Formula; Symmetry; Case; Theory; Remark; Result
cubic Y2O3; Ia-3; vacancy of O, in its lowest form at each charge; hybrid DFT (HSE06); not checked against measurements; "ΔE_f (q = +2, E_F = E_VBM) at a hydrostatic volume change ΔV/V_0 = -1.5% 42 meV; ΔE_f (q = +2, E_F = E_VBM) at a hydrostatic volume change ΔV/V_0 = +1.5% -51 meV; ΔE_f at -2% biaxial strain in the (001) plane, lowest-energy defect orientation, q = +2, E_F = E_VBM 79 meV; ΔE_f at +2% biaxial strain in the (001) plane, lowest-energy defect orientation, q = +2, E_F = E_VBM 0 meV; strain-induced shift in formation energy for the lowest-energy defect orientation, uniaxial stress along [110], -1% strain, q = +2, E_F = E_VBM -6 meV; strain-induced shift in formation energy for the lowest-energy defect orientation, uniaxial stress along [110], +1% strain, q = +2, E_F = E_VBM -23 meV"
SiH2F2/Mo(111) adsorption system; -; -; detailed balance with unit sticking on r²SCAN+rVV10//rev-vdW-DF2; "the same calculation in rev-vdW-DF2 missed its lab check on binding energies; some starts fell apart, so it may be short-lived"; "log₁₀ of the desorption rate coefficient in s⁻¹ at 200 °C -2.0; log₁₀ of the desorption rate coefficient in s⁻¹ at 300 °C 1.2; log₁₀ of the desorption rate coefficient in s⁻¹ at 400 °C 3.4"
amorphous InGaZnO4 of low density (5.53 g/cm³); -; "O atom (bonded to 2 In and 2 Zn; 3.26 Å from the defect) at an O vacancy (charge 0; the missing O was bonded to 2 In and 2 Ga; nearest metals Ga at 1.7 Å, In at 1.8 Å, In at 2.4 Å, Ga at 2.5 Å and In at 3.3 Å)"; HSE06 on r²SCAN geometries; "such values missed their lab check; a learned potential made the glass"; ¹⁷O C_Q 2.97 MHz
amorphous Al2O3 film surface with an areal OH density of 7.2/nm²; -; "reaction O-H* + MoCl5 → O-MoCl4* + HCl at a full inhibitor layer of acetylacetone (enol) (bound by Hacac + OH* → C5H7O2* + H2O; 3.6 per nm²), supercell area 1.11 nm², p_gas = 10 Pa"; transition-state theory on r²SCAN+rVV10; "not checked against measurements; a surface atom is drawn up, over an unknown barrier; an unconfirmed saddle; one patch of a glass that a learned potential made; the slab has a lower form; with estimated vibrations"; "log10 k_r (reverse reaction, k_r in s⁻¹) at 400 °C 1.9; log10 of the reaction probability per impingement at T = 400 °C -14.9"
Fd-3m germanium host with indium impurities at 3.12% occupancy of the Ge site (1.4×10²¹ cm⁻³); -; periodically doped with neutral impurities, r2SCAN cell parameters from before doping, excluding SOC, CB edge read at the L point; DFT (r2SCAN); "the same calculation in HSE06 missed its lab check; the band edge that is followed isn't the host's outermost in this method"; calculated E_g(charged) − E_g(neutral) for the undoped host with as many holes in jellium 0.015 eV
bare C54-phase TiSi2(001); -; C atom (bonded to 2 H, C and S) of intact adsorbed EtSH, adsorbate coverage of 0.64 per nm²; RPBE ΔSCF on r²SCAN+rVV10 geometries; "not checked against measurements; the thin slab distorts; the surface is metastable, as it has a lower form"; core-level C 1s binding-energy shift (relative to C bonded to 2 H, C and S in gaseous EtSH, after adding the adsorbate-free surface's work function) -2.11 eV
gaseous ZrF4(CO); -; name: carbonyltetrafluorozirconium; ωB97X-D3(BJ); -; "energy of zero-point vibrations 0.409 eV; lowest harmonic vibrational frequency 58 cm^-1; ω_max (harmonic) 2301 cm^-1"
the reaction Hacac* → acac* + H* on Ru(10-11); -; Hacac: acetylacetone (enol), acac: acetylacetonate; RPBE//rev-vdW-DF2; not checked against measurements; reaction energy E_rxn, non-interacting separate adsorbates -0.72 eV
gas-phase dissociation BH2(NH3)⁻ (in loosely held pieces) → BH(NH3)⁻ (as loosely held pieces) + H; -; -; ωB97M-V//ωB97X-D3(BJ); not checked against measurements; ΔE_diss(0 K) 5.99 eV
hydroxylated monoclinic HfO2(-111), with 2.3 terminal OH and 2.3 bridging OH per nm²; -; "surface Hf atom (bonded to 6 O, and to O of the adsorbate; 1.6 Å below the adsorbate-free surface's top heavy atom; one of 2 alike) beside the adsorbed product of the step O-MoO2Cl* + H2O → O-MoO2(OH)* + HCl (earlier: MoO2Cl2 binds at O-H and loses Cl as HCl), coverage 0.76 per nm²"; r²SCAN ΔSCF on r²SCAN+rVV10 geometries; "its lab check passed, but had no case like this; the product may have lower forms; less sure for a transition metal in a compound"; "Hf 4f7/2 BE shift from the substrate signal 0.15 eV; initial-state component of the Hf 4f7/2 binding energy shift with respect to the substrate line 0.02 eV; final-state contribution to the Hf 4f7/2 core-level shift relative to the substrate peak 0.13 eV"
cubic boron arsenide; -; Na interstitial defect, q = +1, n_def = 1 × 10²⁰ cm⁻³, no scattering by free carriers; HSE06 (partly with r²SCAN force constants) + T-matrix and Boltzmann transport; the same calculation in r2SCAN missed its lab check on dopants that give free carriers; "lattice thermal conductivity κ_L at 200 K 270 W/(m·K); lattice thermal conductivity κ_L at 400 K 152 W/(m·K); lattice thermal conductivity κ_L at 600 K 118 W/(m·K)"
cubic iridium; No. 225; substitutional Ge; RPBE + defect scattering theory; -; specific residual resistivity (dilute limit) 4.08 μΩ cm per at.%
dissociative electron capture by gaseous WF3(NH2) to give WF2(NH2)⁻ and atomic fluorine; -; -; PBE0-D3(BJ)//ωB97X-D3(BJ); not checked against measurements; reaction threshold energy from thermochemistry at 0 K 4.30 eV
cubic Ag2 Al1 Li1; No. 225; cell and coordinates from the r²SCAN meta-GGA; r²SCAN + Boltzmann transport with a constant mean free path; this method missed its lab check; initial slope dρ_H/dB of the ordinary Hall resistivity at 295 K (negative if electron-like) 0.605 ×10⁻¹⁰ m³/C
gaseous Ca(allyl)2; -; name: bis(allyl)calcium; binary-encounter-Bethe (BEB) theory on Hartree-Fock orbitals with an ωB97M-V threshold; not checked against measurements; "k_ion (Maxwellian electrons, k_BT = 2 eV) 1.7e-15 m³/s; k_ion (Maxwellian electrons, k_BT = 3 eV) 8.5e-15 m³/s; k_ion (Maxwellian electrons, k_BT = 5 eV) 3.9e-14 m³/s; k_ion (Maxwellian electrons, k_BT = 10 eV) 1.6e-13 m³/s"
gaseous ZnEt2(OH2)⁻; -; doublet, in loosely held pieces, anion of: aquadiethylzinc; ωB97X-D3(BJ); the ion is at best metastable; energy of zero-point vibrations 4.076 eV
Mo/TaN/Mo via interface, bcc (110) on both sides, with ≈5 Å of melt-quenched TaN; -; averaged over 3 small configurations, listed bottom upward, close-packed rows parallel; r²SCAN + Landauer transport; "this method missed its lab check on sharp joins of pure metals; a learned potential made the glass; the film has reacted with the leads"; area-specific resistance 2.46 fΩ m²
interstitial O in amorphous In-Ga-Zn oxide (In:Ga:Zn = 3:2:1); -; at a site where it rests at charge 0 as a peroxide ion, with O bonded to Ga at 1.89 Å, Ga at 2.06 Å, and O bonded to Ga at 2.08 Å, In at 2.15 Å, In at 2.34 Å; hybrid DFT (HSE06); "a learned potential made the glass; not checked against measurements, and a related check on crystals missed; a single hole may be bound too weakly; one site in one model"; correlation energy U -0.44 eV
cubic Al1 Ir1; No. 221; free-standing 1.85 nm diameter [100] nanowire, modeled as a periodic Al30Ir30 cell of 60 atoms; DFT (r2SCAN); -; "average relaxation-induced bond strain with respect to the ideal as-cut geometry -0.3 %; max. NW cross-sectional width (nucleus to nucleus) 17.8 Å"
silicon; No. 227; ordered alloy with As on 1 of 8 Si sites, charge-neutral Si7As cell with P-43m symmetry, sheared on the (111) plane in the [11-2] direction, remaining stresses relaxed to zero; DFT (r2SCAN); -; "E_strain at shear strain γ = 1.4% 0.4 meV per atom; E_strain at shear strain γ = 3.5% 2.2 meV per atom; E_strain at shear strain γ = 7% 7.4 meV per atom; E_strain at shear strain γ = 10.5% 15.4 meV per atom; E_strain at shear strain γ = 14% 25.7 meV per atom; E_strain at shear strain γ = 17.5% 39.3 meV per atom"
hexagonal silicon carbide; No. 186; Se on Si's site at the triple Shockley stacking fault (5,3) on (0001), 4H stacking, Zhdanov numbers ordered toward the Si-polar face, net charge 0, vs. its bulk k site; HSE06 on r²SCAN geometries (VASP); "not checked against measurements; a lower structure may be missing"; "site energy at 0.9 Å from the fault center toward the anion face (cubic stacking) 0.030 eV; E_seg (hexagonal stacking, 1.6 Å from the fault midplane toward the cation face) 0.203 eV; site energy at 4.1 Å from the fault center toward the cation face (cubic stacking) -0.040 eV"
Sr-Mo co-doped m-ZrO2 (P21/c), 3.12 cat% Sr and 3.12 cat% Mo; -; zero stress, one Zr30SrMoO64 special quasirandom structure (SQS); r²SCAN+rVV10; -; "effective coordination number (ECN) of O 3.3; average bond distance of O to its bonded neighbors 2.135 Å"
α-calcium fluoride; -; As diffusing interstitially, path: the lowest for long-range travel within one plane, charge -1; DFT (PBEsol); "a rival form or path lies close; not checked against measurements"; "lowest principal component of the activation elastic dipole tensor, transition state minus the orientation average of the ground state (positive if the crystal expands) -6.8 eV; intermediate principal value of the saddle-point elastic dipole tensor relative to the orientation-averaged ground state (positive = expansive) -0.8 eV; maximum eigenvalue of the elastic dipole difference P_saddle − ⟨P_gs⟩, with ⟨ ⟩ the average over orientations (positive = expansive) 6.8 eV"
reaction SiI2N(C(CH3)(NCH3))(CH3)* → SiIN(C(CH3)(NCH3))(CH3)* + I* on Sc/Si-terminated ScSi(010) (axes c < a < b); -; -; r²SCAN+rVV10//rev-vdW-DF2; "not checked against measurements; the program warned about an electronic state"; reaction energy E_rxn, non-interacting separate adsorbates -2.07 eV
bare TiN(100) versus amorphous SiO2 with 4.1 OH per nm²; -; initial uptake of isopropoxodimethylaluminium with no inhibitor, precursor pressure at the surface 10 Pa; transition-state theory on rev-vdW-DF2//r²SCAN+rVV10 (no better than guessing on published processes); "this method missed its lab check on sticking probabilities; first steps on ideal surfaces, not a film's selectivity; one patch of a glass that a learned potential made; the limits are for a further step that takes 1 s or no time; the reference surface relaxed to a lower form; the slab has a lower form; this approach missed its lab check on selectivity; uptake on SiO2 may be too high; uptake on TiN(100) may be too high"; "lower-bound estimate of the decadic logarithm of the uptake-rate ratio of TiN(100) to SiO2 at 350 °C -3.1; upper bound on log10(r_TiN(100)/r_SiO2) at 350 °C 0.0"
HCl adsorbed on bare GaAs(110); -; coverage 0.74 per nm², intact; r²SCAN+rVV10; at best metastable, as a reacted form is lower in r2SCAN+rVV10; "Bader net charge on the adsorbed molecule or its fragments 0.02 e; adsorption-induced vacuum level shift -0.29 eV"
the (110) surface of monoclinic (P21/c) ZrO2; -; with water at a chemical potential of -1.5 eV from a free molecule's energy at 0 K, lowest termination found; r²SCAN+rVV10; not checked against measurements; water coverage 5.2 H2O per nm²
interstitial O at the coincidence interface of Si-terminated NiSi2(111) with Ta-terminated WC-type TaN(0001); -; one solute atom per 0.88 nm², matched at 7:12 surface cells, rotated by 10.9°, TaN strained by -1% and -1%; DFT (PBEsol); "not checked against measurements; an idealized interface, with no sites tried inside the TaN"; energy of the solute at its most stable segregation site minus that at an interstitial site in bulk NiSi2 -2.03 eV
the reaction Ta(CH3)3Cl2* + AlH3* → Ta(CH3)3Cl* + AlH3Cl* on Al-terminated Al3Ta(110); -; -; r²SCAN+rVV10//rev-vdW-DF2; "this method puts whole depositions too far uphill; an adsorbed state has a lower form, perhaps behind a barrier"; reaction energy E_rxn, non-interacting separate adsorbates -1.82 eV
shorted metal-ferroelectric-metal structure of Pca2_1 Hf0.5Zr0.5O2(111) with Ru(0001) as top and bottom electrodes; -; 6 cation planes thick, ordered alloy, hcp Ru strained to fit the film, abrupt single-domain model, polarization counted from cubic fluorite, with 1/4 O removed for each outermost cation at its top interface, at the bottom electrode; PBEsol on r²SCAN+rVV10 geometries; "the same calculation in r2SCAN+rVV10 missed its lab check; includes any change in the interface's bonding"; n-type Schottky barrier for P away from the electrode relative to P toward it -0.22 eV
gaseous ZrCp(NMe2); -; name: (cyclopentadienyl)(dimethylamido)zirconium; binary-encounter-Bethe (BEB) theory on Hartree-Fock orbitals with an ωB97M-V threshold; "not checked against measurements; Hartree-Fock's electronic state may differ from DFT's"; "total electron-impact ionization cross section at 50 eV 23.5 Å²; total electron-impact ionization cross section at 70 eV 24.4 Å²; total electron-impact ionization cross section at 100 eV 23.5 Å²; total electron-impact ionization cross section at 200 eV 18.4 Å²; total electron-impact ionization cross section at 500 eV 10.7 Å²; total electron-impact ionization cross section at 1000 eV 6.46 Å²"
fluorinated silica glass (SiOF) at 7 at.% F (simulated as Si36F8O68); -; one H2O molecule, most favorable site in one cell, center to nearest glass atom 3.23 Å before insertion, shortest contact after insertion 2.33 Å for H–F; rev-vdW-DF2 on r²SCAN+rVV10 geometries; "not checked against measurements; the glass is a bond-switching model"; insertion energy (from the gas phase, negative when bound) -0.54 eV